Lu2ZnO4 in C2/m, Ag substituting for Zn, 1 in 4; r2SCAN+D3(BJ); total magnetic moment per cell: 1 μ_B; largest local magnetic moment (spin contribution): 0.319 μ_B